With HSE06+D3, we obtain for trigonal As2 Mo1 Te2 (P3m1, no. 156) (temperature: 300) a share of the heat-carrying phonons' scattering that is by four-phonon collisions at 300 K by the Boltzmann equation in HSE06 of 7.7 % and a free path beyond which half of the heat is carried at 300 K by the Boltzmann equation in HSE06 of 34.3 nm.
With HSE06, we obtain for triclinic Cu3 K2 O12 Se4 (P-1, no. 2) (temperature: 300) a share of the heat-carrying phonons' scattering that is by four-phonon collisions at 300 K by the Boltzmann equation in HSE06 of 30.0 % and a free path beyond which half of the heat is carried at 300 K by the Boltzmann equation in HSE06 of 5.1 nm.
Calculations on ZnCo3S4 (I-42m) (temperature: 300) with HSE06 yield a share of the heat-carrying phonons' scattering that is by four-phonon collisions at 300 K by the Boltzmann equation in HSE06 of 17.1 % and a free path beyond which half of the heat is carried at 300 K by the Boltzmann equation in HSE06 of 489.0 nm.
Calculations on tetragonal Mn2 N4 W1 Zn1 (I-4, no. 82) (temperature: 300) with HSE06 yield a share of the heat-carrying phonons' scattering that is by four-phonon collisions at 300 K by the Boltzmann equation in HSE06 of 7.9 % and a free path beyond which half of the heat is carried at 300 K by the Boltzmann equation in HSE06 of 148.4 nm.
With HSE06, we obtain for tetragonal N1 Sb1 Th1 Zn1 (P4/nmm, no. 129) (temperature: 300) a share of the heat-carrying phonons' scattering that is by four-phonon collisions at 300 K by the Boltzmann equation in HSE06 of 10.6 % and a free path beyond which half of the heat is carried at 300 K by the Boltzmann equation in HSE06 of 10.6 nm.
Calculations on BeNiO2 (P3m1) (temperature: 300, grain: 20) with HSE06 yield a share of the heat-carrying phonons' scattering that is by four-phonon collisions at 300 K by the Boltzmann equation in HSE06 of 8.8 % and a free path beyond which half of the heat is carried at 300 K by the Boltzmann equation in HSE06 of 19.3 nm.
Calculations on rhombohedral Cu3 Er1 Fe1 O12 Ti3 (R-3, no. 148) (temperature: 300) with HSE06 yield a share of the heat-carrying phonons' scattering that is by four-phonon collisions at 300 K by the Boltzmann equation in HSE06 of 19.0 % and a free path beyond which half of the heat is carried at 300 K by the Boltzmann equation in HSE06 of 1.4 nm.
With HSE06, we obtain for hexagonal Ba1 Ni1 O3 (P63cm, no. 185) (temperature: 300) a share of the heat-carrying phonons' scattering that is by four-phonon collisions at 300 K by the Boltzmann equation in HSE06 of 7.7 % and a free path beyond which half of the heat is carried at 300 K by the Boltzmann equation in HSE06 of 16.8 nm.
With HSE06+D3, we obtain for orthorhombic F3 Mo1 O1 (Imm2, no. 44) (temperature: 300) a share of the heat-carrying phonons' scattering that is by four-phonon collisions at 300 K by the Boltzmann equation in HSE06 of 25.7 % and a free path beyond which half of the heat is carried at 300 K by the Boltzmann equation in HSE06 of 8.4 nm.
With HSE06, we obtain for trigonal Br2 Ni1 O6 (P3, no. 143) (temperature: 300) a share of the heat-carrying phonons' scattering that is by four-phonon collisions at 300 K by the Boltzmann equation in HSE06 of 35.0 % and a free path beyond which half of the heat is carried at 300 K by the Boltzmann equation in HSE06 of 20.0 nm.
Calculations on monoclinic As1 Ge1 Mo1 (C2/m, no. 12) (temperature: 300) with HSE06 yield a share of the heat-carrying phonons' scattering that is by four-phonon collisions at 300 K by the Boltzmann equation in HSE06 of 3.3 %, a free path beyond which half of the heat is carried at 300 K by the Boltzmann equation in HSE06 of 48.4 nm and a rise in the lattice thermal conductivity in HSE06 at 300 K with one isotope of each element of 9.6 %.
With HSE06, we obtain for MnAl2O4 spinel (Fd-3m) (temperature: 300) a share of the heat-carrying phonons' scattering that is by four-phonon collisions at 300 K by the Boltzmann equation in HSE06 of 2.9 % and a free path beyond which half of the heat is carried at 300 K by the Boltzmann equation in HSE06 of 66.9 nm.
Calculations on orthorhombic Cu1 O3 Si1 (Pnma, no. 62) (temperature: 300) with HSE06 yield a share of the heat-carrying phonons' scattering that is by four-phonon collisions at 300 K by the Boltzmann equation in HSE06 of 8.0 % and a free path beyond which half of the heat is carried at 300 K by the Boltzmann equation in HSE06 of 28.9 nm.
With HSE06, we obtain for orthorhombic Al1 F2 O6 V3 (Pmma, no. 51) (temperature: 300) a share of the heat-carrying phonons' scattering that is by four-phonon collisions at 300 K by the Boltzmann equation in HSE06 of 4.2 % and a free path beyond which half of the heat is carried at 300 K by the Boltzmann equation in HSE06 of 28.5 nm.
Calculations on monoclinic Cu2 Lu1 O4 (C2/c, no. 15) (temperature: 300) with HSE06 yield a share of the heat-carrying phonons' scattering that is by four-phonon collisions at 300 K by the Boltzmann equation in HSE06 of 2.8 % and a free path beyond which half of the heat is carried at 300 K by the Boltzmann equation in HSE06 of 91.0 nm.
Calculations on cubic N2 Ni1 O6 (Pa-3, no. 205) (temperature: 300) with HSE06 yield a share of the heat-carrying phonons' scattering that is by four-phonon collisions at 300 K by the Boltzmann equation in HSE06 of 39.3 % and a free path beyond which half of the heat is carried at 300 K by the Boltzmann equation in HSE06 of 10.0 nm.
With HSE06, we obtain for rhombohedral Mg1 Ni1 O2 (R-3m, no. 166) (temperature: 300, grain: 20) a share of the heat-carrying phonons' scattering that is by four-phonon collisions at 300 K by the Boltzmann equation in HSE06 of 6.1 % and a free path beyond which half of the heat is carried at 300 K by the Boltzmann equation in HSE06 of 44.4 nm.
With HSE06, we obtain for GdCuO2 (R-3m) (temperature: 300) a share of the heat-carrying phonons' scattering that is by four-phonon collisions at 300 K by the Boltzmann equation in HSE06 of 8.6 % and a free path beyond which half of the heat is carried at 300 K by the Boltzmann equation in HSE06 of 216.3 nm.